DFT results

* NdOsO4 (space group Pna2_1): r2SCAN shear modulus of elasticity 75.5 GPa, Young's modulus E 198 GPa, Poisson ratio 0.31, density 8.54 g/cc, bulk modulus 172 GPa, A_U 0.59